{"formula": "wurtzite AlN", "case": "Ca-vacancy pair (Ca_Al–V_N), charge -1, spin 1/2, about C1 symmetry, nucleus: Al with 3 N at 1.88 to 1.92 Å, with the most spin", "xc": "HSE06", "aluminum-27 nuclear quadrupole coupling eQV_zz/h [MHz]": 4.38, "asymmetry parameter η": 0.22, "Voronoi atomic spin population ρ [electrons]": 0.268, "spin-up minus spin-down s occupation in the atom's PAW sphere [electrons]": 0.041, "l = 1 component of the spin population in the atom's PAW sphere [electrons]": 0.065, "d-orbital spin population in the atom's PAW sphere [electrons]": 0.006}